r²SCAN+D3(BJ)-ATM run on AlAu2Zr3 (space group Fd-3m), Ti_Zr, substituted fraction x = 1/12 finished: substitution energy E_sub = 0.41 eV
PBEsol run on Ni5Co (space group Cmmm), Pd_Ni (site 2 of 3), substituted fraction x = 1/30 finished: substitution energy E_sub = 0.28 eV
r2SCAN run on MoNb3N4 (space group P-6m2), C_N (next to 6 Nb), substituted fraction x = 1/16 finished: substitution energy E_sub = 1.09 eV
SevenNet-0 (machine-learned potential) run on In5GaSb6 (space group P1), Sn substituting for In (site 2 of 3), 1 in 15 finished: substitution energy E_sub = 0.29 eV
PBEsol run on CuBa2N2 (space group I4/mmm), Sr_Ba, substituted fraction x = 1/10 finished: substitution energy E_sub = -0.15 eV
rMS-RPBEl run on In6Al2P5As3 (space group P1), Si substituting for Al (next to 2 As and 2 P), 1 in 4 (remark: doubtful: it includes the strain energy of another functional's geometry) finished: substitution energy E_sub = 1.88 eV
PBEsol run on Cd2Pb2S3Se (space group R-3m), Te_Se, substituted fraction x = 1/4 finished: substitution energy E_sub = 0.67 eV
r²SCAN+SOC run on NbW3S3Se5 (space group Pm), N substituting for S (site 2 of 3), 1 in 6 (remark: doubtful: it includes the strain energy of another functional's geometry) finished: substitution energy E_sub = 1.67 eV